crystal & space group & theory & result \\
\hline
La$_{5}$Sb$_{3}$Br & P6$_{3}$/mcm & BEEF-vdW & D(E) averaged from about 0.4 eV below to about 0.4 eV above E$_{F}$ 0.876 states/eV per atom \\
TaNbCoSi$_{2}$ (tantalum niobium cobalt silicide) & Imm2 & PET-OMat-S (machine-learned potential) & Debye temperature Θ$_{D}$ from the average sound velocity 510.1 K \\